## O vacancy with 2 N in place of 2 O beside it near the interface of amorphous Al$_{2}$O$_{3}$ on amorphous InGaZnO$_{4}$, 6.4 Å deep in a-InGaZnO$_{4}$, measured from interface 1
HSE06 hybrid DFT results
remark: one site in one model; the glass itself may hold the carrier; includes a wider rearrangement of the stack; an unsure charge correction; this method missed its lab check
(+3/0) charge transition level above the a-InGaZnO$_{4}$ VBM: 1.87 eV

## O vacancy with added NH near the interface of amorphous SiO$_{2}$ on amorphous InGaZnO$_{4}$, 3.3 Å deep in a-InGaZnO$_{4}$, measured from interface 1
TASK results
remark: one site in one model; a metastable level in HSE06; the passivant doesn't stay bonded at the defect; includes a wider rearrangement of the stack; an unsure charge correction; the same calculation in HSE06 missed its lab check
(+2/+1) charge transition level above the a-InGaZnO$_{4}$ VBM: 1.38 eV